Calculated properties

DFT (r2SCAN) run on Ru (P63/mmc), Se on Ru's site at the I2 stacking fault on (0001) (remark: this method missed its lab check; the reference site may not be converged) finished: change in fault energy per 1% of sites, estimated for a dilute random solid solution = -49.8 mJ/m²
DFT (r2SCAN) run on Cu (Fm-3m), As_Cu at the ESF on the (111) plane (remark: this method missed its lab check) finished: change in fault energy per 1% of sites, estimated for a dilute random solid solution = -13.2 mJ/m²